In experiments on HfO2 (phase not stated), the band gap is 5.8 eV.
Q: What does HSE06@PBE give for t-HfO2?
A: The theoretical band gap is 6.40 eV.

Q: What does MACE-MPA-0+D3(BJ) (machine-learned potential) give for aktashite (As4Cu6Hg3S12) (+3% axial strain in the [0001] direction)?
A: The energy relative to the unstrained cell is 3.999 meV/atom and the uniaxial stress, positive in tension is 2.143 GPa.

Q: What does GGA-PBEsol give for monoclinic OTe8 (C2, No. 5)?
A: The bulk modulus is 35 GPa.

Q: What does r²SCAN give for RuAl3 (P42/mnm)?
A: The density is 4.383 g/cm³, the mean distance to the nearest neighbour is 2.442 Å, the lattice constant a is 6.490 Å, the lattice constant c is 6.549 Å and the mean distance from the Al site to its first shell of neighbours is 2.496 Å.